Calculated properties

With r2SCAN shifted to the HSE06 gap, we obtain for Na2Tm2US6 (No. 12) a refractive index at long wavelengths of 2.12, an electronic permittivity of 4.48, a refractive index at 589 nm of 2.19, a birefringence at long wavelengths of 0.164, a birefringence at 589 nm of 0.193 and a Abbe number of 20.
Calculations on ZrMnSi2 (No. 55) with DFT (r2SCAN) yield a states at the Fermi level per eV per atom of its element (Zr 4d) of 0.44, a states at the Fermi level per eV per atom of its element (Mn 3d) of 0.58 and a states at the Fermi level per eV per atom of its element (Si 3p) of 0.11.